Simulation summary

[hybrid DFT (HSE06)] Zr on Al's site near the interface of amorphous ZrO2 on amorphous Al2O3, 1.0 Å into the amorphous Al2O3 from interface 1, at a site bonded to 5 O (remark: one site in one model; a metastable level; the glass itself may hold the carrier; not converged with the cell's size; this method missed its lab check; includes rebonding): vertical charge transition level above the VBM of amorphous ZrO2 (charge -1 → 0) = 3.19 eV, relaxation energy after the vertical transition from charge -1 to 0 = 1.26 eV, configuration-coordinate difference ΔQ between the 0 and -1 charge states = 5.8 amu^½ Å